Simulation summary

## Nb4N3 in Cmmm
DFT (PBEsol) results
volume: 11.6 Å³ per atom

## LuLa3O in Pm-3m, cubic
PBEsol+U results
density of states within about 0.4 eV of the Fermi level: 0.910 states/eV per atom

## NbPt7 in Fm-3m, cubic
GFN1-xTB (tight binding) results
volume: 17.1 Å³ per atom

## ordered AlAs0.75Sb0.25 in R3m, rhombohedral, -2% uniaxial strain along [0001]
hybrid DFT (HSE06) results
computed smallest direct gap: 1.538 eV
hole mass (harmonic mean over directions): 0.275 m_e
energy relative to the unstrained cell: 3.958 meV/atom
uniaxial stress, positive in tension: -2.562 GPa